{"formula": "N in place of one Ir atom 0.8 Å below the Si-terminated IrSi(011) surface", "case": "axes b < a < c, N relaxes off the site", "xc": "rev-vdW-DF2", "remark": "this method missed its lab check on pure metals; run without spin, though it may be magnetic", "substitution energy (N taken from gaseous NH3 minus 3/2 H2, Ir returned to solid Ir) [eV]": 2.34}
{"formula": "Co_Ru defect 4.2 Å below the Ru(0001) surface", "xc": "RPBE on rescaled rev-vdW-DF2 geometries", "remark": "the same calculation in rev-vdW-DF2 missed its lab check on pure metals; a lower magnetic state may have been missed", "substitution energy (Co taken from ferromagnetic solid Co, Ru returned to solid Ru) [eV]": 0.35}
{"formula": "single Ti_Al defect in the first atomic layer of Al₃Sc(111) (Al/Sc termination)", "xc": "rev-vdW-DF2", "remark": "this method missed its lab check on pure metals; not fully relaxed; magnetic, but relaxed without spin", "substitution energy (Ti taken from solid Ti, Al returned to solid Al) [eV]": 1.04, "segregation energy (from the like site 4.9 Å deep, negative if this site is favored) [eV]": 0.18}
{"formula": "Zn_Si defect 2.1 Å beneath the Sc-terminated (010) surface of ScSi", "case": "axes c < a < b", "xc": "BEEF-vdW on rescaled rev-vdW-DF2 geometries", "remark": "the same calculation in rev-vdW-DF2 missed its lab check on pure metals; run without spin, though it may be magnetic", "substitution energy (Zn taken from solid Zn, Si returned to solid Si) [eV]": 0.94}
{"formula": "Ni_Co defect 4.3 Å beneath the Co/Si-terminated (100) surface of CoSi", "xc": "rev-vdW-DF2", "remark": "this method missed its lab check on pure metals; the clean slab may be magnetic", "substitution energy (Ni taken from ferromagnetic solid Ni, Co returned to ferromagnetic solid Co) [eV]": 0.07}
{"formula": "Ta in place of one Nb atom 3.3 Å below the Si-terminated NbSi2(10-12) surface", "xc": "rev-vdW-DF2", "remark": "this method missed its lab check on pure metals", "substitution energy (Ta taken from solid Ta, Nb returned to solid Nb) [eV]": 0.21, "segregation energy (from the like site 4.1 Å deep, negative if this site is favored) [eV]": -0.01}
{"formula": "substitutional F on one Al site 5.8 Å below the Al-terminated RuAl(100) surface", "xc": "BEEF-vdW on rescaled rev-vdW-DF2 geometries", "remark": "the same calculation in rev-vdW-DF2 missed its lab check on pure metals", "substitution energy (F taken from gaseous HF minus ½ H2, Al returned to solid Al) [eV]": 5.79}
{"formula": "Ni in place of one Al atom 4.4 Å below the Al/Ir-terminated IrAl(110) surface", "xc": "BEEF-vdW on rescaled rev-vdW-DF2 geometries", "remark": "the same calculation in rev-vdW-DF2 missed its lab check on pure metals", "substitution energy (Ni taken from ferromagnetic solid Ni, Al returned to solid Al) [eV]": 2.26}